First-principles data

Compound & Functional & Remark & Single-path rate of adatom descent at the step via the hopping mechanism at 25 °C [s⁻¹] & Single-path rate of adatom descent at the step via the hopping mechanism at 100 °C [s⁻¹] & Single-path rate of adatom descent at the step via the hopping mechanism at 250 °C [s⁻¹] & Single-path rate of adatom descent at the step via the hopping mechanism at 400 °C [s⁻¹] \\
\hline
isolated Cr adatom at the B-type step (triangular microfacet) on Au(111) & transition-state theory on RPBE with r²SCAN+rVV10's prefactor & the same calculation in r2SCAN+rVV10 missed its lab check on barriers & 2.7e+06 & 4.2e+07 & 9.6e+08 & 5.4e+09 \\